DFT results

Calculations on ScTiCN [R3m] with r2SCAN meta-GGA yield a magnetization M of 0.00 μB per atom.
Calculations on CuBeO2 [P-4m2] with r2SCAN+U yield a magnetization M of 0.00 μB per atom.
With r2SCAN+rVV10, we obtain for Ti2CO2 [P-6m2] a magnetization M of 0.00 μB per atom.
With r2SCAN+rVV10, we obtain for Tm4LuOsTe4 [P-1] (remark: 4f moments left out) a magnetization M of 0.05 μB per atom.
Calculations on Ti3V10O16 [Pm-3n] with r2SCAN+U yield a magnetization M of 0.00 μB per atom.
With r2SCAN meta-GGA, we obtain for InZr3N5 [C2/m] a magnetization M of 0.00 μB per atom.
Calculations on Fe9O11(OH)4Br [P1] with r2SCAN+U+rVV10 (remark: the magnetic order is undecided) yield a magnetization M of 0.17 μB per atom.
Calculations on Ti2Si5 [I4/mmm] with r2SCAN meta-GGA yield a magnetization M of 0.00 μB per atom.
With r2SCAN meta-GGA, we obtain for Cu2Mg2O3 [I41/amd] a magnetization M of 0.00 μB per atom.
Calculations on Sr2LaSi [C2/c] with r2SCAN meta-GGA (remark: the magnetic order is undecided) yield a magnetization M of 0.04 μB per atom.
With r2SCAN+rVV10, we obtain for FeBi [P6/mmm] a magnetization M of 0.00 μB per atom.
Calculations on Na26Al2P6Te7 [P-3] with SCAN yield a magnetization M of 0.00 μB per atom.
Calculations on Mg3V2O5 [C2/m] with HSE06 hybrid DFT yield a magnetization M of 0.00 μB per atom.
With r2SCAN+rVV10, we obtain for BiCu4O3 [P-1] a magnetization M of 0.00 μB per atom.
With HSE06 hybrid DFT, we obtain for Y5P4 [I4/m] a magnetization M of 0.00 μB per atom.
Calculations on Ba2LaPaO6 [Fm-3m] with r2SCAN meta-GGA yield a magnetization M of 0.00 μB per atom.
Calculations on YPdRuO5 [P21/c] with HSE06 hybrid DFT yield a magnetization M of 0.00 μB per atom.
With r2SCAN meta-GGA, we obtain for Nd2Cu2O5 [Pbam] (remark: 4f moments left out) a magnetization M of 0.00 μB per atom.
With r2SCAN+U, we obtain for In2CrO3 [P63/mcm] a magnetization M of 0.35 μB per atom.
Calculations on CoSnWO6 [P2] with r2SCAN+U+rVV10 yield a magnetization M of 0.00 μB per atom.
With r2SCAN meta-GGA, we obtain for NbVO5 [C2/m] a magnetization M of 0.00 μB per atom.
Calculations on CuMnRhO4 [Imma] with r2SCAN+rVV10 yield a magnetization M of 0.43 μB per atom. In the lab, CuMnRhO4 (spinel, Fd-3m) shows a saturation moment per atom of 0.336 μB (4.2 K).
Calculations on Mn3Fe2Pt3 [R-3m] with r2SCAN meta-GGA (remark: the magnetic order is undecided) yield a magnetization M of 0.00 μB per atom.
Calculations on CaNiPd6 [Fm-3m] with r2SCAN meta-GGA yield a magnetization M of 0.00 μB per atom.